Q: What does r2SCAN+U+rVV10 give for monoclinic Br6 Ni1 Sr2 (space group P2₁/c, #14)?
A: The abs(CQ) for Ni is 11.1 MHz and the highest pure quadrupole resonance frequency of nickel is 6.37 MHz.

Task: estimate the r2SCAN+U result for triclinic Cs1 F2 Fe9 Na1 O24 P6 (space group P1̄, #2).
Answer: abs(CQ) for Na 2.25 MHz, highest pure quadrupole resonance frequency of sodium 1.23 MHz, electric field gradient Vzz at F -5.31 ×10²¹ V/m² and EFG asymmetry parameter η at the F site 0.64